Simulation summary

We ran GFN1-xTB (tight binding) on AlGaInP₃ in No. 8 (Cm chemical order, 57% hetero-pairs) and found that its relative energy vs. the Cm ordering with 71% heteroatomic pairs is 12.08 meV per atom.